We ran OFR2 on a neutral titanium vacancy in ordered Hf0.5Ti0.5N in I41/amd, #141 (32-atom host supercell, chemical potentials taken from the elemental phases) (remark: doubtful: it includes the strain energy of another functional's geometry) and found that its energy of formation is 2.4 eV.
We ran r²SCAN on tetragonal Cr2B(100) surface (film 5.1 angstroms in thickness) (remark: doubtful) and found that its magnetic moment per atom is 0.9 μB/atom.
When Ta4FePt in P4/mcc, #124 is calculated with HSE06, the DOS near EF (about ±0.4 eV) is 0.653 states/eV per atom.
We ran LDA on silicon on the tin site (site 1 of 2) in YRu4Sn6 in I-42m, #121 (1/18 substitution) and found that its DOS near EF (about ±0.4 eV) is 0.555 states/eV per atom.
We ran HSE06 on a thin (001)-oriented layer of Mg6Pt5Ag (t_film ≈ 14 Å, surface ∥ parent {101}_tet, In replacing the outermost Mg) and found that its work function Φ is 4.5 eV.
We ran HSE06 on a neutral gold-on-zinc antisite in Ba4Au3Zn in Pmm2, #25 (periodic cell with 32 atoms) and found that its DOS near EF (about ±0.4 eV) is 0.631 states/eV per atom.
We ran LDA on In5AlN2As4 in P3m1, #156 and found that its DOS near EF (about ±0.4 eV) is 0.097 states/eV per atom.
When yttrium on the tungsten site in W2B in I4/mcm, #140 (1/16 substitution) is calculated with PBEsol, the substitution energy is 1.8 eV.
We ran SevenNet-0 (machine-learned potential) on Ca3Ag2F8 in P2/m and found that its incompressibility is 37 GPa.
When HfIn2(001) surface in I41/amd, #141 (film 20.1 angstroms in thickness) is calculated with WC (remark: doubtful: it includes the strain energy of another functional's geometry), the surface energy γ is 1.3 J/m².
When a two-dimensional structure of Mo2SSeTe2 in C2/m, #12 (thickness of 2 layers) is calculated with mBEEF, the conduction band minimum below the vacuum level is 3.6 eV.
We ran r²SCAN on RbLiGeF6(11-20) surface in P312, #149 (film 5.2 angstroms in thickness) and found that its average distance from each atom to its closest neighbor is 1.926 Å, its slab thickness d between the centres of the outermost atoms is 5.943 Å and its minimum atomic pair distance r_min is 1.720 Å.
When CoNiInSb in Pmma, #51 is calculated with r²SCAN, the magnetic moment per atom is 0.3 μB/atom.
We ran r2SCAN-L on BaSrLa2Ni2O8 in Amm2, #38 and found that its DOS near EF (about ±0.4 eV) is 0.171 states/eV per atom.
When the (010) surface of MoPd2Ge3 in Pmc21 (9.3 Å film) is calculated with r²SCAN, the surface energy γ is 2.2 J/m².
We ran HSE06 on FrK2As(110) surface in Fm-3m, #225 (film 11.7 angstroms in thickness) and found that its ionization potential (IP) is 2.4 eV.
We ran PBEsol+D3 on CsK5S6 in Amm2, #38 and found that its computed electronic band gap is 1.4 eV.
Experiment gives CdSe (phase not stated) a band gap of 1.7 eV (n-type electrode). We ran HSEsol on CdSe(001) surface in P42/mnm, #136 (film 4.3 angstroms in thickness) and found that its computed electronic band gap is 3.2 eV.
We ran PBEsol on ScSe in P63/mmc, #194 and found that its DOS near EF (about ±0.4 eV) is 0.472 states/eV per atom.
We ran r²SCAN on La2Mo2C3 in C2/m, #12 and found that its DOS near EF (about ±0.2 eV) is 0.387 states/eV per atom.
When Si substituting for Ga in MnGa2SbO8 in Cmmm (1 in 4) is calculated with r²SCAN, the spin polarization near EF is 54.27 %, the total spin moment ms of the cell is 5.111 μB and the maximum site-projected spin moment is 2.579 μB.
When a neutral calcium vacancy in Ca2IrPt3Si4 in P-4m2, #115 (30-atom host supercell, chemical potentials taken from the elemental phases) is calculated with PBEsol, the energy of formation is 3.5 eV.
When tin on the vanadium site in rutile VO2 in P42/mnm, #136 (1/8 substitution) is calculated with HSE06 (remark: doubtful: it includes the strain energy of another functional's geometry), the substitution energy is 2.4 eV.
We ran PBEsol on Y6Bi3TeSe2(010) surface in C2/m, #12 (film 12.8 angstroms in thickness) and found that its surface energy γ is 1.0 J/m².